With LAK, we obtain for Ag2CdSiSe2S2 (Pc) (remark: doubtful: it includes the strain energy of another functional's geometry) a formation energy of -0.58 eV/atom.
Calculations on Ge₃Mn₄PbSr₂ (Amm2, #38) with r2SCAN (remark: doubtful: it relaxed to a cell whose proportions differ from the given one's by over 8%) yield a formation energy of -0.40 eV/atom.